Simulation summary

Task: estimate the DFT-PBEsol result for orthorhombic Li2FeO3 in Cmc21 (under biaxial strain of -2% in the (100) plane) (remark: doubtful: the cells may differ in a second way, such as a distortion that only some of them made, so their differences needn't come from the stated change).
Answer: lattice constant a 9.439 Å, density 3.064 g/cm³, mean distance to the nearest neighbour 1.803 Å, shortest distance from Li to its first shell of neighbours 1.897 Å, longest distance from Li to its first shell of neighbours 2.072 Å and strain normal to the (100) plane 4.929 %